Calculated properties

DFT (r2SCAN) gives Ag3AsO4 (space group R3c) a DOS effective mass md* of the conduction band of 0.44 m₀, a Nc at 300 K of 7.3e+18 cm^-3, an energy separation between the two lowest conduction bands of 4.01 eV, a mh* of 2.4 m₀, a density of states effective mass of holes of 5.6 m₀ and an effective density of states in the valence band at 300 K of 3.4e+20 cm^-3.
r2SCAN+rVV10 gives Tl2HgNpBr6 (space group R3) a DOS effective mass md* of the conduction band of 14 m₀, a Nc at 300 K of 1.3e+21 cm^-3, a gap to the next-higher conduction band in the same spin channel of 0.00 eV, a separation between the spin-up and spin-down conduction band minima of 0.58 eV, a mh* of 2.0 m₀ and a density of states effective mass of holes of 1.6 m₀.
DFT (r2SCAN) predicts that EuScGe2O7 (space group C2) has a DOS effective mass md* of the conduction band of 10 m₀, a Nc at 300 K of 8.3e+20 cm^-3, a gap to the next-higher conduction band in the same spin channel of 3.71 eV, a separation between the spin-up and spin-down conduction band minima of 3.77 eV, a mh* of 7.0 m₀ and a density of states effective mass of holes of 7.2 m₀.
DFT (r2SCAN) gives GdTa3O9 (space group Pnma) a DOS effective mass md* of the conduction band of 3.3 m₀, a Nc at 300 K of 1.5e+20 cm^-3, a gap to the next-higher conduction band in the same spin channel of 0.00 eV, a mh* of 2.4 m₀, a density of states effective mass of holes of 2.1 m₀ and an effective density of states in the valence band at 300 K of 7.8e+19 cm^-3.